| Crystal | Space group | Theory | Remark | Energy per atom referenced to the Cmmm-ordered phase with 33% unlike pairs [meV per atom] |
|---|---|---|---|---|
| Cs$_{3}$RbCl$_{4}$ | P4/mmm | GGA-PBEsol | doubtful: it includes the strain energy of another functional's geometry | 0.396 |